Simulation summary

SOGGA run on trigonal Pt4SSe7 (P3m1, trigonal), I_Se defect (site 1 of 7), 1-in-21 replacement finished: DOS within ~0.4 eV of EF = 0.298 states/eV per atom
HSE run on BaAu2Ga2 (P4/nmm) finished: DOS within ~0.4 eV of EF = 0.469 states/eV per atom